LDA gives the intermetallic TaNiAl2 (110) surface in P4/mmm (10.0-Å-thick slab) (remark: doubtful: it includes the strain energy of another functional's geometry) a surface energy of 2.16 J/m². SevenNet-0 (machine-learned potential) gives the (11-20) surface of Ga2AlBAs4 in R3m (5.8 Å film) a surface energy of 0.31 J/m². WC predicts that a (001) slab of lanthanum palladium germanide LaPd4Ge2 in P4_2/mnm (9.8-Å-thick slab) (remark: doubtful: it includes the strain energy of another functional's geometry) has a surface energy of 1.63 J/m². HSE predicts that the intermetallic RhCu5 (010) surface in C2/m (5.4-Å-thick slab) (remark: doubtful: it includes the strain energy of another functional's geometry) has a surface energy of 1.61 J/m². r²SCAN+D3(BJ)-ATM+SOC predicts that the Rh1 S2 Te1 (11-20) surface in R-3m (3.5-Å-thick slab) (remark: doubtful: it includes the strain energy of another functional's geometry) has a surface energy of 0.65 J/m². GGA-PBEsol predicts that a (010) slab of K2Se5 (potassium pentaselenide) in C2/m (12.4-Å-thick slab) has a surface energy of 0.29 J/m². r²SCAN+D3(BJ) predicts that the intermetallic Ba2Mg6In (100) surface in C2/m (10.6-Å-thick slab) has a surface energy of 0.60 J/m². HSE gives the intermetallic Sc4TiIr5 (110) surface in P4/mmm (8.7-Å-thick slab) (remark: doubtful: it includes the strain energy of another functional's geometry) a surface energy of 2.16 J/m². GGA-PBEsol predicts that the intermetallic Pd4Au3Sn (100) surface in I4/mmm (6.3-Å-thick slab) has a surface energy of 1.38 J/m². SCAN+rVV10 gives the (11-20) surface of ZnIn4P4S in R3m (4.1 Å film) (remark: doubtful: it includes the strain energy of another functional's geometry) a surface energy of 0.62 J/m². r²SCAN gives the (110) surface of Y4TaN5 in I4 (10.5 Å film) a surface energy of 1.88 J/m². MS-PBEl gives a (100) slab of SnS (tin monosulfide) in I4/m (11.1-Å-thick slab) (remark: doubtful: it includes the strain energy of another functional's geometry) a surface energy of 0.02 J/m². r²SCAN predicts that the (11-20) surface of PdPt2NiGe2 in P3m1 (6.0 Å film) has a surface energy of 1.51 J/m². r²SCAN gives the Al5 As1 N1 P3 (100) surface in Imm2 (7.5-Å-thick slab) a surface energy of 0.91 J/m². PET-OMat-S (machine-learned potential) gives a (11-20) slab of platinum nickel fluoride PtNiF2 in R-3m (8.4-Å-thick slab) a surface energy of 0.59 J/m². HSE gives the (110) surface of ScZr4Ru5 in P4/mmm (6.8 Å film) (remark: doubtful: it includes the strain energy of another functional's geometry) a surface energy of 2.58 J/m². PET-OMat-S (machine-learned potential) gives the intermetallic Hf2Au2In (100) surface in P4_2/mnm (11.2-Å-thick slab) a surface energy of 1.56 J/m². HSE predicts that the C1 Hf3 N2 Nb1 (100) surface in I4mm (11.2-Å-thick slab) (remark: doubtful: it includes the strain energy of another functional's geometry) has a surface energy of 1.67 J/m². SevenNet-l3i5 (machine-learned potential) gives the (100) surface of tetragonal CrB in I41/amd (4.3 Å film) a surface energy of 3.82 J/m². vdW-DF3-opt1 predicts that the intermetallic La2NiGa10 (101) surface in I4/mmm (12.7-Å-thick slab) (remark: doubtful: it includes the strain energy of another functional's geometry) has a surface energy of 1.03 J/m². HSE gives a (010) slab of titanium vanadium carbide Ti3V2C5 in C2/m (8.4-Å-thick slab) (remark: doubtful: it includes the strain energy of another functional's geometry) a surface energy of 1.53 J/m². LDA predicts that the intermetallic TiNi2Cu (001) surface in Pmmn (4.4-Å-thick slab) (remark: doubtful: it includes the strain energy of another functional's geometry) has a surface energy of 2.42 J/m². r²SCAN predicts that the intermetallic Mg5HfAu6 (100) surface in C2/m (20.9-Å-thick slab) has a surface energy of 0.89 J/m². r²SCAN gives a (100) slab of barium molybdenum iron phosphide BaMoFeP2 in I-4m2 (5.8-Å-thick slab) (remark: doubtful: it includes the strain energy of another functional's geometry) a surface energy of 1.42 J/m². r²SCAN+D3(BJ) predicts that a (100) slab of zirconium platinum germanide ZrPt7Ge2 in I4/mmm (8.0-Å-thick slab) has a surface energy of 2.26 J/m². HSE predicts that the (100) surface of ScNb2Si2 in P4/mbm (13.7 Å film) (remark: doubtful: it includes the strain energy of another functional's geometry) has a surface energy of 2.79 J/m². r²SCAN+D3(BJ) gives a (010) slab of lanthanum yttrium oxide LaYO4 in Cm (5.9-Å-thick slab) a surface energy of 1.36 J/m². GGA-PBEsol gives the orthorhombic-II hafnium oxide (010) surface (4.9-Å-thick slab) a surface energy of 1.06 J/m². r²SCAN predicts that the intermetallic V4Ru4Ir5 (100) surface in I4/m (9.7-Å-thick slab) has a surface energy of 3.31 J/m². GGA-PBEsol predicts that the intermetallic PtNi3 (11-20) surface in R-3m (5.2-Å-thick slab) has a surface energy of 2.41 J/m². HSE predicts that the (11-20) surface of Ni3GeSi in P-6m2 (7.6 Å film) (remark: doubtful: it includes the strain energy of another functional's geometry) has a surface energy of 1.68 J/m². HSE predicts that the (001) surface of beta-OsP4 in P-1 (11.7 Å film) (remark: doubtful: it includes the strain energy of another functional's geometry) has a surface energy of 1.83 J/m².